{"compound": "Ti2Mo5", "space_group": "#166", "method": "PET-MAD-S 1.6 (machine-learned potential)", "ΔHf [eV atom⁻¹]": -0.2}
{"compound": "Zr2Ag4Zn3", "space_group": "#69", "method": "PBEsol", "ΔHf [eV atom⁻¹]": -0.2}